## MgGaAlSe2TeS (P1)
HLE17 results
remark: doubtful
hole eff. mass (directional harmonic avg.): 1.647 m₀

## Ti8Ta(110) (I4/mmm), t_film = 18.4 Å
r2SCAN+D3(BJ)-ATM results
work function: 4.2 eV

## CaYCuTe3 (Cmcm), Zn at the Cu position, 1 in every 6 substituted
hybrid DFT (HSE06) results
calculated largest energy gap near the Fermi level: 1.167 eV
calculated HOMO-LUMO gap: 0.000 eV

## Al8C3N4 (R-3m), S at the N position (site 2 of 2), 1 in every 12 substituted
DFT (r2SCAN) results
length of lattice vector a: 3.240 angstrom
c-axis lattice parameter: 56.01 angstrom
average distance from the dopant site to its 4 nearest neighbors: 2.284 angstrom
lattice volume change on a per-atom basis: 2.879 %